[PBEsol] TaMg2N3 in C2/m, monoclinic, Mo(Ta) defect, 1 in 6 (remark: doubtful): net spin magnetisation per cell = 0.427 μ_B
[TASK] monoclinic wolframite scandium niobate, Ag(Sc) defect, 1 in 4: net spin magnetisation per cell = 2 μ_B, largest on-site spin moment = 0.770 μ_B
[rVV10] Au3TlO6 in C2/m, monoclinic, Pb(Au) defect (site 2 of 2), 1 in 9: net spin magnetisation per cell = 0.993 μ_B, largest on-site spin moment = 0.191 μ_B
[PBEsol] AsNbO4 in P21, monoclinic, As(i)^{0} defect, 24-atom cell: net spin magnetisation per cell = 1 μ_B, largest on-site spin moment = 0.180 μ_B
[SCAN+rVV10] post-perovskite sodium zinc fluoride in Cmcm, orthorhombic, Zn(Na)^{0} defect, 30-atom cell: net spin magnetisation per cell = 0.926 μ_B, largest on-site spin moment = 0.357 μ_B
[r²SCAN] ScIn6GaN8 in Pm, neutral N interstitial, 32-atom cell: net spin magnetisation per cell = 1 μ_B, largest on-site spin moment = 0.312 μ_B
[HLE17] monoclinic indium vanadate in C2/m, monoclinic, Ti(In) defect (site 2 of 2), 1 in 4: net spin magnetisation per cell = 1 μ_B, largest on-site spin moment = 0.977 μ_B
[PBEsol] fergusonite yttrium niobate in C2/c, monoclinic, P(O) defect (3-fold site), 1 in 16: net spin magnetisation per cell = 1 μ_B, largest on-site spin moment = 0.356 μ_B